Simulation summary

r2SCAN run on CaGeIn4O8 (R3m) (remark: without LO-TO splitting) finished: top zone-centre optical mode = 664 cm^-1
AM05 run on Mg3CdO4 (Cmmm) (remark: without LO-TO splitting) finished: top zone-centre optical mode = 565 cm^-1